Within HSE06 on r2SCAN geometries, antimony-doped cubic SrTiO3 (space group Pm-3m), 12.5% Ti-site substitution, 2.1×10²¹ cm⁻³ (periodic neutral impurities, r2SCAN lattice of the undoped host, spin-orbit coupling neglected) (remark: not checked against measurements; forms that distort the whole host were lower) is found to have a shift of the valence band edge on doping (aligned at the host's cores) of -0.215 eV, a spectral weight kept by the valence band edge of 99 %, a share of the valence band edge on Sb of 0.0 %, a shift of the conduction band edge on doping (aligned at the host's cores) of 0.104 eV, a spectral weight kept by the conduction band edge of 69 % and a share of the conduction band edge on Sb of 0.1 %.
substitutional P at the Si site near the interface between SiO2 and the polar faces of 4H-SiC (2.3 Å into the amorphous SiO2 from interface 2, the C face, (000-1), of 4H-SiC against SiO2, at a site bonded to 1 C + 3 O) was studied in hybrid DFT (HSE06) (remark: one site in one model; a metastable level; this method missed its lab check), where its vertical level above valence band of 4H-SiC (charge 0 to -1) equals 2.82 eV, its relaxation energy after the vertical transition (charge 0 to -1) equals 0.58 eV, its vertical level above valence band of 4H-SiC (charge -1 to 0) equals 1.65 eV, its relaxation energy after the vertical transition (charge -1 to 0) equals 0.59 eV and its mass-weighted displacement ΔQ between the charge states (0/-1) equals 1.6 amu^½ Å.